* CoNi2Sb6 (space group P-31m, trigonal): r²SCAN ε2^inter(0.5 eV) 14, ε2^inter(0.75 eV) 20, ε2^inter(1 eV) 24, ε2^inter(1.25 eV) 31, ε2^inter(1.5 eV) 50, ε2^inter(2 eV) 49
* HfNiIrSn (space group F-43m, cubic): r²SCAN ε2^inter(0.5 eV) 39, ε2^inter(0.75 eV) 12, ε2^inter(1 eV) 8.7, ε2^inter(1.25 eV) 27, ε2^inter(1.5 eV) 13, ε2^inter(2 eV) 16
* Y4RuAu3 (space group P4/mmm, tetragonal): r²SCAN ε2^inter(0.5 eV) 63, ε2^inter(0.75 eV) 37, ε2^inter(1 eV) 22, ε2^inter(1.25 eV) 15, ε2^inter(1.5 eV) 11, ε2^inter(2 eV) 11
* MgPd5Zn4 (space group P4/mmm, tetragonal): r²SCAN ε2^inter(3 eV) 8.5, ε2^inter(5 eV) 7.2
* ZrPdIn5 (space group P4/mmm, tetragonal): r²SCAN ε2^inter(3 eV) 17, ε2^inter(5 eV) 6.6
* In2AsSe (space group R-3m, rhombohedral): r²SCAN ε2^inter(3 eV) 28, ε2^inter(5 eV) 7.7
* ZrTi2Te (space group Cmcm): r²SCAN ε2^inter(3 eV) 17, ε2^inter(5 eV) 6.9
* BaIrAl9 (space group P63/mmc, hexagonal): r²SCAN ε2^inter(0.5 eV) 52, ε2^inter(0.75 eV) 49, ε2^inter(1 eV) 47, ε2^inter(1.25 eV) 49, ε2^inter(1.5 eV) 35, ε2^inter(2 eV) 31
* YMg8Ag4 (space group I4/mmm, tetragonal): r²SCAN ε2^inter(3 eV) 9.6, ε2^inter(5 eV) 2.8
* La3ZnN (space group R-3c, rhombohedral): r2SCAN+rVV10 ε2^inter(0.5 eV) 56, ε2^inter(0.75 eV) 40, ε2^inter(1 eV) 37, ε2^inter(1.25 eV) 28, ε2^inter(1.5 eV) 21, ε2^inter(2 eV) 18
* TiFeZn4 (space group F-43m, cubic): r²SCAN ε2^inter(0.5 eV) 33, ε2^inter(0.75 eV) 29, ε2^inter(1 eV) 43, ε2^inter(1.25 eV) 45, ε2^inter(1.5 eV) 40, ε2^inter(2 eV) 21
* Pt2MnSi (space group Cmcm, orthorhombic): r²SCAN ε2^inter(3 eV) 14, ε2^inter(5 eV) 10
* Y4GeSeS2 (space group P2/m, monoclinic): r²SCAN ε2^inter(0.5 eV) 17, ε2^inter(0.75 eV) 9.9, ε2^inter(1 eV) 5.6, ε2^inter(1.25 eV) 3.9, ε2^inter(1.5 eV) 3.5, ε2^inter(2 eV) 5.7
* CaPt2Ge (space group Cmcm, orthorhombic): r²SCAN ε2^inter(0.5 eV) 28, ε2^inter(0.75 eV) 32, ε2^inter(1 eV) 26, ε2^inter(1.25 eV) 25, ε2^inter(1.5 eV) 23, ε2^inter(2 eV) 16
* Y2RhIr3 (space group R-3m, rhombohedral): r²SCAN ε2^inter(3 eV) 16, ε2^inter(5 eV) 6.5
* Ca5Rh2Au2 (space group Cmce, orthorhombic): r²SCAN ε2^inter(0.5 eV) 56, ε2^inter(0.75 eV) 44, ε2^inter(1 eV) 35, ε2^inter(1.25 eV) 23, ε2^inter(1.5 eV) 16, ε2^inter(2 eV) 13
* NbNiB2 (space group Pnma, orthorhombic): r²SCAN ε2^inter(0.5 eV) 54, ε2^inter(0.75 eV) 32, ε2^inter(1 eV) 24, ε2^inter(1.25 eV) 26, ε2^inter(1.5 eV) 26, ε2^inter(2 eV) 19
* MoMn5 (space group F-43m, cubic): r²SCAN ε2^inter(3 eV) 22, ε2^inter(5 eV) 11
* Mg3AgZn2 (space group P4/mmm, tetragonal): r²SCAN ε2^inter(3 eV) 4.2, ε2^inter(5 eV) 1.6
* FeNi5Al4 (space group P4/mmm): r²SCAN ε2^inter(3 eV) 13, ε2^inter(5 eV) 8.5
* η-Hf3N2: r²SCAN ε2^inter(3 eV) 9.1, ε2^inter(5 eV) 4.9
* CaCu5Ga2 (space group Immm, orthorhombic): r²SCAN ε2^inter(3 eV) 6.1, ε2^inter(5 eV) 6.2
* Pd3Zn4 (space group Immm, orthorhombic): r²SCAN ε2^inter(3 eV) 7.5, ε2^inter(5 eV) 6.6
* Ba2NiRuGa6 (space group R-3m, rhombohedral): r²SCAN ε2^inter(3 eV) 18, ε2^inter(5 eV) 5.9
* URuH5 (space group Immm, orthorhombic): r²SCAN ε2^inter(3 eV) 6.0, ε2^inter(5 eV) 7.5
* RhPdAl2 (space group P4/mmm, tetragonal): r²SCAN ε2^inter(3 eV) 6.7, ε2^inter(5 eV) 5.5
* Ba2VSe5 (space group Cm, monoclinic): r2SCAN+rVV10 ε2^inter(0.5 eV) 0.88, ε2^inter(0.75 eV) 4.0, ε2^inter(1 eV) 4.3, ε2^inter(1.25 eV) 5.4, ε2^inter(1.5 eV) 4.4, ε2^inter(2 eV) 5.7
* LaIrAs2 (space group Cmcm, orthorhombic): r²SCAN ε2^inter(0.5 eV) 51, ε2^inter(0.75 eV) 28, ε2^inter(1 eV) 18, ε2^inter(1.25 eV) 17, ε2^inter(1.5 eV) 16, ε2^inter(2 eV) 16
* γ′-Fe4N (space group Pm-3m): r²SCAN ε2^inter(0.5 eV) 69, ε2^inter(0.75 eV) 34, ε2^inter(1 eV) 30, ε2^inter(1.25 eV) 22, ε2^inter(1.5 eV) 20, ε2^inter(2 eV) 18
* Ru2Pt (space group P-3m1, trigonal): r²SCAN ε2^inter(3 eV) 21, ε2^inter(5 eV) 5.8
* La2Co (space group C2/m, monoclinic): r2SCAN+rVV10 ε2^inter(0.5 eV) 57, ε2^inter(0.75 eV) 54, ε2^inter(1 eV) 39, ε2^inter(1.25 eV) 32, ε2^inter(1.5 eV) 29, ε2^inter(2 eV) 26
* ScNi6B4 (space group I-42m): r²SCAN ε2^inter(3 eV) 13, ε2^inter(5 eV) 5.5